DFT results

[r2SCAN] Pt2RhGe [Fmmm]: volumetric mass density = 15.9 g/cm³